ordered Mg$_{0.25}$Cd$_{0.75}$O (#156) by r²SCAN → atomic volume 15.3 A^3/atom
TiCoAl2 (Fm-3m) by r²SCAN → atomic volume 13.7 A^3/atom